Relaxed structures from a DFT study of Li on Al's site in Al2O3 (R-3c)

They can include metastable forms and reference structures, such as a clean host or a free molecule. Learned potentials proposed many of the starting structures, and made any amorphous part.

A periodic cell (Al75LiO114, charge -1, net moment 1 μB), relaxed in HSE06:
190
Lattice="4.7596 10.9917 -4.3321 7.1393 -9.6178 -4.3321 -11.8989 -1.374 -4.3321" pbc="T T T"
Al -0.005 0.006 -11.069
Al 0 -2.732 -10.592
Al -2.38 1.376 -10.593
Al 2.381 1.369 -10.59
O -3.128 -5.401 -9.764
O -3.105 -2.872 -9.76
O -3.316 0.015 -9.775
O -0.715 1.274 -9.782
O -0.923 -4.11 -9.723
O 1.647 -2.856 -9.744
O -0.738 -1.272 -9.746
O 4.031 -1.258 -9.748
O 1.458 -0.004 -9.749
O 6.216 0.004 -9.749
O 4.029 1.263 -9.747
O -3.111 2.86 -9.749
O 1.652 2.853 -9.749
O -0.925 4.12 -9.746
O -3.115 5.377 -9.741
Al -4.788 -5.511 -8.901
Al 0.01 -5.503 -8.887
Al 2.381 -1.372 -8.9
Al 7.137 -1.371 -8.908
Al -4.762 2.743 -8.898
Al -0.005 2.742 -8.905
Al 4.756 2.749 -8.903
Al -2.382 6.864 -8.904
Al -2.411 -1.317 -8.844
Al -2.439 -4.214 -8.482
Al -4.76 -8.251 -8.427
Al 2.378 -4.114 -8.415
Al -4.76 -0.006 -8.427
Al -0.005 -0.001 -8.423
Al 4.762 0.003 -8.426
Al 9.516 0.006 -8.435
Al -2.38 4.107 -8.41
Al 2.374 4.127 -8.423
Al -4.76 8.246 -8.421
O -1.541 -2.751 -7.735
O -3.862 -1.399 -7.679
O -1.626 -0.09 -7.663
O -3.833 -9.621 -7.587
O -6.414 -8.353 -7.587
O -1.65 -8.359 -7.583
O -4.036 -6.765 -7.585
O 0.724 -6.752 -7.576
O -6.22 -5.501 -7.583
O -1.469 -5.514 -7.592
O 3.297 -5.482 -7.567
O -4.032 -4.249 -7.59
O 0.728 -4.225 -7.566
O 5.491 -4.232 -7.58
O -6.396 -2.63 -7.576
O 3.12 -2.631 -7.581
O 7.861 -2.636 -7.589
O 0.939 -1.376 -7.58
O 5.682 -1.374 -7.584
O 10.442 -1.372 -7.587
O -6.412 -0.105 -7.585
O 3.116 -0.107 -7.58
O 7.866 -0.111 -7.588
O -4.04 1.489 -7.588
O 0.739 1.487 -7.59
O 5.485 1.493 -7.587
O 10.247 1.487 -7.589
O -1.46 2.732 -7.58
O -6.222 2.754 -7.58
O 3.301 2.753 -7.58
O 8.059 2.752 -7.588
O -4.039 4.015 -7.582
O 0.725 4.008 -7.582
O 5.484 4.016 -7.578
O -6.419 5.61 -7.57
O -1.66 5.599 -7.571
O 3.109 5.608 -7.583
O -3.841 6.871 -7.577
O 0.916 6.856 -7.559
O -6.413 8.136 -7.58
O -1.648 8.129 -7.582
O -4.028 9.729 -7.579
Al 9.502 -2.729 -6.764
Al -7.14 -6.871 -6.73
Al -2.388 -6.88 -6.734
Al 2.377 -6.862 -6.729
Al -4.678 -2.703 -6.735
Al 0.044 -2.714 -6.654
Al 4.766 -2.748 -6.733
Al -2.381 1.274 -6.737
Al -7.134 1.378 -6.737
Al 2.378 1.378 -6.737
Al 7.137 1.379 -6.742
Al -4.761 5.496 -6.731
Al -0.004 5.49 -6.737
Al 4.756 5.503 -6.739
Al -2.372 9.616 -6.744
Al 2.38 -9.609 -6.268
Al -0.004 -5.492 -6.252
Al 4.757 -5.498 -6.261
Al -7.12 -1.381 -6.259
Al 2.396 -1.368 -6.251
Al 7.14 -1.363 -6.252
Al -9.52 2.739 -6.267
Al -4.738 2.745 -6.25
Al -0.018 2.737 -6.264
Al 4.757 2.752 -6.257
Al -2.379 6.873 -6.259
Al 2.372 6.872 -6.268
Al 7.138 6.87 -6.25
Al -4.766 -5.483 -6.247
Li -2.4 -1.303 -6.001
O 4.03 -9.727 -5.416
O 1.644 -8.128 -5.407
O 6.411 -8.133 -5.417
O -0.923 -6.871 -5.416
O 3.835 -6.862 -5.408
O -3.11 -5.625 -5.415
O 1.649 -5.608 -5.407
O 6.407 -5.614 -5.419
O -5.522 -4.029 -5.414
O -0.728 -4.016 -5.423
O 4.045 -4.011 -5.408
O -3.355 -2.836 -5.408
O 1.515 -2.767 -5.409
O -8.063 -2.745 -5.41
O 6.22 -2.747 -5.416
O -10.246 -1.484 -5.407
O -5.483 -1.476 -5.419
O -0.614 -1.526 -5.385
O 4.041 -1.483 -5.41
O -7.867 0.112 -5.418
O 1.667 0.117 -5.412
O 6.39 0.122 -5.445
O -3.153 0.241 -5.374
O -10.442 1.372 -5.418
O -5.698 1.389 -5.41
O -0.914 1.37 -5.419
O 3.838 1.381 -5.414
O -7.876 2.645 -5.414
O 1.647 2.638 -5.419
O 6.402 2.644 -5.419
O -3.107 2.692 -5.411
O -5.492 4.239 -5.409
O -0.725 4.237 -5.413
O 4.026 4.238 -5.412
O -3.307 5.51 -5.409
O 1.46 5.495 -5.409
O 6.213 5.498 -5.411
O -0.733 6.758 -5.411
O 4.028 6.759 -5.413
O 1.649 8.357 -5.414
O 6.412 8.353 -5.403
O 3.836 9.619 -5.415
Al 4.756 -8.242 -4.577
Al -2.39 -4.108 -4.592
Al 2.397 -4.127 -4.563
Al -9.516 0 -4.575
Al -4.742 0.008 -4.589
Al -0.012 -0.019 -4.597
Al 4.765 0.005 -4.569
Al -2.381 4.132 -4.575
Al 2.375 4.118 -4.578
Al 4.756 8.247 -4.576
Al 2.375 -6.87 -4.089
Al -4.744 -2.764 -4.117
Al 0.004 -2.725 -4.076
Al 4.769 -2.734 -4.077
Al -7.136 1.371 -4.093
Al -2.405 1.381 -4.11
Al 2.377 1.37 -4.093
Al -0.002 5.494 -4.097
Al 4.758 5.497 -4.09
O -4.034 -1.26 -3.25
O -1.453 0.001 -3.25
O 3.109 2.864 -3.251
O 0.922 4.12 -3.252
O 3.107 -5.384 -3.244
O 0.924 -4.116 -3.244
O -1.653 -2.864 -3.242
O 3.12 -2.86 -3.235
O 0.748 -1.26 -3.218
O -6.22 0.003 -3.249
O 3.308 0.002 -3.247
O -4.044 1.281 -3.214
O 0.732 1.263 -3.249
O -1.656 2.862 -3.248
O 3.107 5.395 -3.24
Al -2.383 -1.369 -2.425
Al 2.391 -1.37 -2.397
Al -0.006 2.741 -2.414
Al 0.002 -0.003 -1.937

A periodic cell (Al75LiO114, charge +2, net moment 2 μB), relaxed in HSE06:
190
Lattice="4.7596 10.9917 -4.3321 7.1393 -9.6178 -4.3321 -11.8989 -1.374 -4.3321" pbc="T T T"
Al 0.015 0.011 -11.088
Al 0.01 -2.745 -10.595
Al -2.381 1.383 -10.597
Al 2.407 1.368 -10.547
O -3.105 -5.367 -9.761
O -0.924 -4.106 -9.775
O -3.098 -2.844 -9.776
O 1.653 -2.844 -9.763
O -0.72 -1.263 -9.777
O -3.297 0 -9.759
O 1.462 -0.01 -9.754
O -0.723 1.253 -9.768
O -0.919 4.121 -9.759
O 4.049 -1.258 -9.723
O 6.254 0.005 -9.737
O 4.054 1.262 -9.717
O -3.115 2.852 -9.745
O 1.657 2.852 -9.749
O -3.094 5.374 -9.745
Al -4.757 -5.485 -8.915
Al -0.009 -5.487 -8.915
Al -2.375 -1.366 -8.919
Al 2.387 -1.376 -8.894
Al 7.131 -1.386 -8.903
Al -4.756 2.738 -8.901
Al 0.001 2.749 -8.927
Al 4.773 2.752 -8.89
Al -2.352 6.84 -8.886
Al -4.778 -8.227 -8.455
Al -2.386 -4.12 -8.436
Al 2.375 -4.122 -8.416
Al -4.774 -0.01 -8.41
Al 0.007 -0.001 -8.437
Al 4.756 0.002 -8.395
Al -2.381 4.123 -8.434
Al 2.385 4.108 -8.423
Al 9.403 0.014 -8.312
Al -4.666 8.241 -8.323
O 10.48 -1.321 -7.668
O -6.392 8.165 -7.674
O -3.815 -9.62 -7.607
O -6.41 -8.362 -7.563
O -1.623 -8.337 -7.558
O -4.028 -6.756 -7.593
O 0.735 -6.745 -7.578
O -6.219 -5.491 -7.581
O -1.457 -5.49 -7.594
O 3.301 -5.487 -7.581
O -4.035 -4.224 -7.593
O 0.726 -4.224 -7.582
O 5.489 -4.217 -7.59
O -6.44 -2.631 -7.572
O -1.651 -2.629 -7.589
O 3.091 -2.635 -7.566
O 7.882 -2.616 -7.6
O -3.839 -1.369 -7.573
O 0.915 -1.376 -7.578
O 5.677 -1.376 -7.572
O -6.447 -0.126 -7.573
O -1.65 -0.115 -7.588
O 3.096 -0.114 -7.564
O 7.815 -0.105 -7.564
O -4.031 1.466 -7.565
O 0.726 1.48 -7.589
O 5.483 1.479 -7.554
O 10.283 1.453 -7.635
O -6.218 2.736 -7.575
O 3.306 2.741 -7.572
O 8.08 2.717 -7.596
O -1.453 2.76 -7.614
O -4.034 4.004 -7.583
O 0.731 4.012 -7.59
O 5.501 3.99 -7.576
O -6.402 5.608 -7.584
O -1.646 5.604 -7.58
O 3.108 5.594 -7.583
O 0.913 6.867 -7.577
O -1.647 8.132 -7.571
O -3.808 6.857 -7.549
O -3.992 9.746 -7.522
Al -0.001 -2.746 -6.758
Al 9.528 -2.745 -6.757
Al -2.359 1.4 -6.796
Al -7.122 -6.875 -6.742
Al -2.385 -6.86 -6.739
Al 2.378 -6.851 -6.724
Al -4.769 -2.75 -6.742
Al 4.751 -2.747 -6.738
Al -7.16 1.376 -6.735
Al 2.371 1.378 -6.74
Al 7.121 1.394 -6.711
Al -4.748 5.483 -6.726
Al 0.002 5.496 -6.742
Al 4.762 5.463 -6.743
Al -2.346 9.625 -6.706
Al 2.406 -9.613 -6.25
Al -4.764 -5.501 -6.274
Al -0.004 -5.506 -6.266
Al 4.766 -5.486 -6.252
Al -2.376 -1.398 -6.275
Al -9.532 2.752 -6.264
Al -4.78 2.752 -6.262
Al 0.006 2.781 -6.287
Al 2.395 6.842 -6.266
Al 7.161 6.806 -6.255
Al -7.139 -1.363 -6.246
Al 2.368 -1.379 -6.247
Al 7.123 -1.376 -6.244
Al 4.745 2.73 -6.242
Al -2.368 6.876 -6.241
O 4.168 -9.779 -5.45
O -0.969 1.433 -5.478
O 1.673 -8.145 -5.402
O 6.381 -8.014 -5.411
O -0.92 -6.871 -5.411
O 3.833 -6.865 -5.415
O -3.118 -5.619 -5.426
O 1.645 -5.611 -5.415
O 6.413 -5.559 -5.428
O -5.488 -4.01 -5.419
O -0.752 -4.021 -5.437
O 4.021 -4.004 -5.414
O -3.312 -2.751 -5.424
O -8.043 -2.743 -5.387
O 1.432 -2.731 -5.356
O 6.208 -2.736 -5.412
O -5.492 -1.485 -5.411
O -0.72 -1.474 -5.387
O 4.013 -1.484 -5.397
O -7.866 0.114 -5.392
O -3.095 0.092 -5.377
O 1.615 0.07 -5.377
O 6.408 0.11 -5.395
O 3.811 1.348 -5.39
O -10.427 1.372 -5.424
O -5.678 1.367 -5.409
O -7.869 2.637 -5.418
O 1.647 2.628 -5.437
O 6.405 2.626 -5.398
O -3.131 2.67 -5.435
O -5.495 4.243 -5.417
O -0.729 4.25 -5.426
O 4.029 4.222 -5.411
O -3.306 5.51 -5.408
O 1.464 5.496 -5.415
O 6.216 5.474 -5.408
O -0.712 6.767 -5.418
O 4.054 6.754 -5.43
O 6.514 8.306 -5.373
O 1.755 8.395 -5.407
O -10.066 -1.478 -5.327
Al -0.063 0.114 -4.652
Al 4.805 -8.224 -4.597
Al -2.419 -4.147 -4.589
Al 2.377 -4.14 -4.57
Al 4.758 -0.011 -4.574
Al 2.372 4.107 -4.576
Al -2.376 4.168 -4.574
Al 4.87 8.179 -4.595
Al -4.79 -0.012 -4.548
Al -9.475 0.104 -4.491
Al 2.395 -6.887 -4.087
Al -0.06 -2.86 -4.132
Al -4.769 -2.758 -4.097
Al 4.757 -2.756 -4.096
Al -7.112 1.394 -4.079
Al 2.341 1.361 -4.082
Al -2.472 1.515 -4.148
Al 0.009 5.493 -4.088
Al 4.758 5.472 -4.092
O -1.651 -0.018 -3.51
O 0.919 -4.16 -3.251
O -1.699 -2.902 -3.301
O 0.662 1.254 -3.348
O -1.666 2.883 -3.269
O 0.919 4.113 -3.255
O 3.111 5.387 -3.258
O 3.117 -5.398 -3.245
O 3.097 -2.881 -3.248
O -4.045 -1.27 -3.244
O -6.205 0.007 -3.234
O 3.199 -0.038 -3.171
O -4.044 1.274 -3.242
O 3.094 2.847 -3.25
O 0.488 -1.484 -2.897
Al -2.398 -1.42 -2.469
Al -0.018 2.713 -2.417
Al 2.422 -1.484 -2.331
Li 0.173 0.282 -1.824
O -0.419 -1.466 -1.729

A periodic cell (Al75LiO114, charge +1, net moment 1 μB), relaxed in HSE06:
190
Lattice="4.7596 10.9917 -4.3321 7.1393 -9.6178 -4.3321 -11.8989 -1.374 -4.3321" pbc="T T T"
Al 0.018 0.006 -11.092
Al 0.015 -2.734 -10.602
Al -2.379 1.385 -10.597
Al 2.399 1.371 -10.585
O -3.106 -5.371 -9.762
O -0.924 -4.103 -9.776
O -3.102 -2.844 -9.773
O 1.653 -2.848 -9.754
O -0.728 -1.262 -9.766
O -3.298 0.001 -9.759
O 1.461 -0.008 -9.751
O -0.728 1.253 -9.761
O 1.658 2.854 -9.75
O -0.917 4.12 -9.758
O 4.051 -1.258 -9.719
O 6.253 0.006 -9.736
O 4.05 1.264 -9.724
O -3.114 2.853 -9.746
O -3.092 5.371 -9.746
Al -4.762 -5.486 -8.915
Al -0.007 -5.49 -8.92
Al -2.376 -1.367 -8.916
Al 2.387 -1.372 -8.898
Al 7.127 -1.388 -8.904
Al -4.757 2.746 -8.906
Al 0.003 2.748 -8.928
Al 4.77 2.749 -8.898
Al -2.354 6.851 -8.896
Al -4.766 -8.24 -8.449
Al -2.383 -4.121 -8.439
Al 2.373 -4.118 -8.423
Al -4.771 -0.007 -8.413
Al 0.007 0 -8.439
Al 4.754 0.004 -8.402
Al -2.381 4.127 -8.436
Al 2.385 4.107 -8.431
Al -4.704 8.277 -8.374
Al 9.4 0.013 -8.312
O 10.463 -1.328 -7.668
O -3.824 -9.617 -7.586
O -6.413 -8.359 -7.56
O -1.64 -8.353 -7.58
O -4.03 -6.755 -7.594
O 0.73 -6.75 -7.583
O -6.221 -5.485 -7.578
O -1.457 -5.493 -7.598
O 3.3 -5.485 -7.582
O -4.028 -4.227 -7.594
O 0.726 -4.226 -7.584
O 5.486 -4.216 -7.587
O -6.412 -2.632 -7.579
O -1.648 -2.631 -7.588
O 3.092 -2.635 -7.566
O 7.879 -2.618 -7.599
O -3.831 -1.368 -7.575
O 0.915 -1.374 -7.577
O 5.677 -1.375 -7.574
O -6.423 -0.117 -7.575
O -1.648 -0.113 -7.583
O 3.096 -0.112 -7.565
O 7.813 -0.104 -7.562
O -4.025 1.473 -7.571
O 0.727 1.482 -7.587
O 5.483 1.482 -7.562
O 10.277 1.453 -7.631
O -6.216 2.738 -7.579
O 3.306 2.745 -7.578
O 8.077 2.722 -7.596
O -1.453 2.762 -7.611
O -4.034 4.01 -7.585
O 0.73 4.012 -7.59
O 5.5 3.994 -7.58
O -6.409 5.599 -7.583
O -1.649 5.606 -7.581
O 3.109 5.589 -7.586
O -3.818 6.876 -7.557
O 0.914 6.863 -7.576
O -6.413 8.13 -7.624
O -1.633 8.133 -7.561
O -3.989 9.739 -7.52
Al -2.382 -6.875 -6.753
Al 0.001 -2.746 -6.755
Al 9.528 -2.747 -6.758
Al -2.358 1.4 -6.792
Al -7.127 -6.87 -6.741
Al 2.374 -6.85 -6.728
Al -4.761 -2.753 -6.742
Al 4.75 -2.743 -6.73
Al -7.151 1.369 -6.733
Al 2.375 1.38 -6.739
Al 7.118 1.395 -6.711
Al -4.749 5.499 -6.738
Al -0.002 5.497 -6.742
Al 4.766 5.468 -6.742
Al -2.351 9.624 -6.712
Al 2.406 -9.615 -6.254
Al -4.76 -5.502 -6.273
Al -0.004 -5.506 -6.271
Al -2.372 -1.393 -6.273
Al -9.534 2.741 -6.261
Al -4.778 2.758 -6.266
Al 0.007 2.778 -6.285
Al 2.393 6.84 -6.269
Al 7.161 6.845 -6.258
Al -2.374 6.882 -6.253
Al 4.768 -5.484 -6.248
Al -7.128 -1.374 -6.244
Al 2.369 -1.376 -6.246
Al 7.118 -1.374 -6.241
Al 4.746 2.734 -6.249
O -0.963 1.431 -5.47
O 4.161 -9.778 -5.445
O 1.673 -8.143 -5.406
O 6.37 -8.012 -5.407
O -0.918 -6.874 -5.419
O 3.83 -6.862 -5.415
O -3.112 -5.621 -5.429
O 1.644 -5.606 -5.417
O 6.412 -5.559 -5.425
O -5.469 -4.016 -5.413
O -0.75 -4.021 -5.44
O 4.019 -4.002 -5.407
O -7.98 -2.774 -5.395
O -3.304 -2.75 -5.426
O 1.429 -2.728 -5.362
O 6.209 -2.738 -5.413
O -5.475 -1.484 -5.412
O -0.721 -1.471 -5.384
O 4.02 -1.486 -5.408
O -7.838 0.121 -5.404
O -3.094 0.099 -5.38
O 1.617 0.071 -5.376
O 6.404 0.115 -5.398
O -10.432 1.358 -5.431
O -5.667 1.378 -5.41
O 3.816 1.36 -5.406
O -7.868 2.641 -5.424
O 1.647 2.63 -5.436
O 6.407 2.633 -5.406
O -3.127 2.675 -5.436
O -5.493 4.245 -5.419
O -0.73 4.249 -5.425
O 4.03 4.225 -5.413
O -3.305 5.513 -5.413
O 1.462 5.494 -5.415
O 6.218 5.482 -5.416
O -0.716 6.764 -5.417
O 4.05 6.754 -5.431
O 6.502 8.304 -5.367
O 1.748 8.392 -5.408
O -10.066 -1.522 -5.34
Al 4.801 -8.221 -4.595
Al -2.417 -4.149 -4.592
Al 2.374 -4.125 -4.562
Al -9.496 -0.003 -4.568
Al -4.788 -0.006 -4.552
Al 4.744 -0.006 -4.56
Al -0.057 0.11 -4.626
Al 2.373 4.106 -4.573
Al -2.377 4.172 -4.573
Al 4.867 8.187 -4.593
Al 2.393 -6.878 -4.09
Al -0.062 -2.854 -4.127
Al -4.765 -2.756 -4.096
Al 4.744 -2.742 -4.079
Al -7.135 1.381 -4.088
Al 2.352 1.356 -4.077
Al -2.47 1.518 -4.149
Al 0.009 5.489 -4.086
Al 4.758 5.474 -4.094
O -1.656 -0.014 -3.506
O 0.914 -4.158 -3.257
O -1.709 -2.911 -3.309
O 0.673 1.241 -3.336
O 3.099 2.849 -3.252
O -1.665 2.883 -3.267
O 0.917 4.108 -3.254
O 3.108 5.385 -3.26
O 3.115 -5.385 -3.247
O 3.078 -2.842 -3.234
O -4.037 -1.268 -3.243
O -6.202 0.006 -3.237
O 3.271 -0.026 -3.234
O -4.041 1.278 -3.242
O 0.453 -1.482 -2.898
Al -2.387 -1.421 -2.464
Al -0.015 2.693 -2.41
Al 2.423 -1.372 -2.264
O -0.468 -1.477 -1.738
Li 0.233 0.251 -1.692

A periodic cell (Al75LiO114), relaxed in HSE06:
190
Lattice="4.7596 10.9917 -4.3321 7.1393 -9.6178 -4.3321 -11.8989 -1.374 -4.3321" pbc="T T T"
Al 0.015 0.005 -11.093
Al 0.014 -2.733 -10.605
Al -2.381 1.385 -10.6
Al 2.396 1.37 -10.589
O -3.106 -5.366 -9.762
O -0.924 -4.102 -9.777
O 1.653 -2.85 -9.752
O -3.102 -2.845 -9.779
O -0.73 -1.263 -9.766
O -3.301 0.001 -9.764
O -0.73 1.253 -9.763
O -0.915 4.119 -9.754
O 4.047 -1.259 -9.717
O 1.46 -0.008 -9.749
O 6.25 0.005 -9.743
O 4.048 1.262 -9.727
O -3.115 2.856 -9.748
O 1.657 2.854 -9.749
O -3.087 5.369 -9.743
O -5.376 6.917 -9.681
Al -4.762 -5.482 -8.915
Al -0.008 -5.49 -8.919
Al -2.381 -1.367 -8.909
Al 2.382 -1.373 -8.892
Al 7.137 -1.384 -8.915
Al -4.759 2.742 -8.904
Al 0 2.744 -8.921
Al 4.771 2.747 -8.903
Al -2.352 6.852 -8.892
Al -4.765 -8.237 -8.447
Al -2.383 -4.118 -8.44
Al 2.376 -4.12 -8.419
Al -4.772 -0.006 -8.417
Al -0.001 -0.001 -8.435
Al 4.751 0.001 -8.405
Al -2.38 4.121 -8.428
Al 2.382 4.109 -8.43
Al -4.707 8.275 -8.375
Al 9.396 0.014 -8.337
O 10.463 -1.326 -7.672
O -3.822 -9.616 -7.58
O -6.414 -8.356 -7.555
O -1.64 -8.353 -7.579
O -4.03 -6.753 -7.59
O 0.73 -6.752 -7.584
O -6.222 -5.485 -7.575
O -1.458 -5.493 -7.599
O 3.296 -5.486 -7.578
O -4.029 -4.227 -7.595
O 0.723 -4.223 -7.582
O 5.483 -4.215 -7.586
O -6.412 -2.635 -7.582
O -1.655 -2.632 -7.59
O 3.088 -2.634 -7.564
O 7.876 -2.617 -7.602
O -3.84 -1.378 -7.597
O 0.913 -1.375 -7.577
O 5.674 -1.376 -7.576
O -6.424 -0.115 -7.578
O -1.652 -0.114 -7.593
O 3.092 -0.111 -7.561
O 7.812 -0.105 -7.565
O -4.04 1.49 -7.598
O 0.725 1.481 -7.591
O 5.482 1.481 -7.568
O 10.275 1.451 -7.631
O -6.221 2.745 -7.581
O 3.304 2.742 -7.581
O 8.074 2.726 -7.593
O -1.462 2.752 -7.604
O -4.034 4.014 -7.583
O 0.727 4.01 -7.592
O 5.498 3.993 -7.585
O -6.409 5.598 -7.581
O -1.647 5.604 -7.579
O 3.106 5.591 -7.588
O 0.912 6.867 -7.579
O -6.409 8.127 -7.617
O -1.631 8.133 -7.561
O -3.814 6.877 -7.55
O -3.991 9.737 -7.523
Al -2.381 -6.875 -6.752
Al 9.527 -2.741 -6.762
Al -2.39 1.382 -6.761
Al -7.126 -6.871 -6.736
Al 2.381 -6.86 -6.736
Al -4.759 -2.749 -6.744
Al -0.013 -2.738 -6.749
Al 4.745 -2.744 -6.731
Al -7.151 1.375 -6.735
Al 2.364 1.379 -6.732
Al 7.117 1.395 -6.716
Al -4.748 5.499 -6.733
Al 0.003 5.495 -6.74
Al 4.761 5.469 -6.743
Al -2.349 9.626 -6.718
Al 2.415 -9.621 -6.271
Al -4.76 -5.501 -6.27
Al -0.001 -5.506 -6.273
Al 4.774 -5.49 -6.254
Al -2.383 -1.362 -6.255
Al -9.535 2.745 -6.265
Al 4.742 2.733 -6.254
Al -4.771 2.756 -6.261
Al -0.005 2.764 -6.278
Al 7.164 6.841 -6.256
Al 2.391 6.872 -6.27
Al -7.132 -1.373 -6.246
Al 2.355 -1.369 -6.233
Al 7.117 -1.372 -6.248
Al -2.375 6.877 -6.247
O -3.149 0.131 -5.47
O -0.958 1.419 -5.467
O 4.146 -9.769 -5.43
O 1.672 -8.147 -5.411
O 6.386 -7.999 -5.385
O -0.918 -6.875 -5.421
O 3.831 -6.862 -5.415
O -3.112 -5.618 -5.428
O 1.646 -5.609 -5.417
O 6.413 -5.551 -5.422
O -5.47 -4.016 -5.413
O -0.75 -4.028 -5.439
O 4.019 -4.004 -5.406
O -7.982 -2.77 -5.391
O -3.307 -2.747 -5.43
O 1.431 -2.734 -5.359
O 6.207 -2.735 -5.414
O -5.482 -1.486 -5.418
O -0.721 -1.485 -5.386
O 4.015 -1.487 -5.408
O -7.847 0.121 -5.408
O 1.6 0.069 -5.358
O 6.398 0.115 -5.405
O -10.426 1.373 -5.422
O -5.684 1.385 -5.416
O 3.814 1.357 -5.408
O -7.873 2.645 -5.424
O 1.65 2.638 -5.448
O 6.4 2.632 -5.414
O -3.129 2.657 -5.423
O -5.494 4.245 -5.417
O -0.729 4.246 -5.423
O 4.028 4.223 -5.418
O -3.303 5.504 -5.407
O 1.463 5.504 -5.419
O 6.22 5.478 -5.417
O 4.051 6.745 -5.429
O -0.717 6.764 -5.417
O 1.746 8.407 -5.414
O -10.089 -1.524 -5.343
Al 4.807 -8.224 -4.602
Al -2.416 -4.142 -4.59
Al 2.374 -4.128 -4.561
Al -9.51 -0.006 -4.579
Al -4.767 0.004 -4.587
Al 4.743 -0.008 -4.559
Al -2.38 4.133 -4.569
Al 2.369 4.11 -4.578
Al 4.873 8.183 -4.599
Al -0.103 0.108 -4.536
Al 2.394 -6.88 -4.095
Al -0.063 -2.851 -4.128
Al -4.759 -2.744 -4.094
Al 4.742 -2.744 -4.08
Al -7.135 1.376 -4.091
Al -2.422 1.411 -4.118
Al 2.357 1.358 -4.079
Al 0.001 5.489 -4.087
Al 4.756 5.475 -4.096
O -1.547 0.025 -3.398
O 0.914 -4.163 -3.257
O -1.705 -2.906 -3.311
O -4.025 -1.257 -3.259
O 0.727 1.278 -3.324
O -1.665 2.881 -3.266
O 3.107 2.858 -3.258
O 0.919 4.116 -3.255
O 3.107 5.391 -3.262
O 3.116 -5.386 -3.247
O 3.08 -2.844 -3.23
O -6.204 0.003 -3.247
O 3.278 -0.029 -3.232
O -4.041 1.269 -3.246
O 0.482 -1.518 -2.865
Al -2.324 -1.326 -2.528
Al -0.013 2.686 -2.411
Al 2.417 -1.372 -2.259
Li 0.155 0.233 -1.773
O -0.43 -1.546 -1.7
